DFT results

* a-Al2O3 with a surface OH coverage of 7.2 per nm², MoO2Cl2 adsorbed on a full inhibitor layer of 1,2,4-triazole (bound by triazole + OH* → C2H2N3* + H2O; 2.7 per nm²), less one molecule per cell,, cell footprint 1.11 nm²: optB88-vdW//r2SCAN+rVV10 (remark: not checked against measurements; one patch of a glass that a learned potential made; the slab has a lower form) molecular E_ads, negative for exothermic adsorption -1.46 eV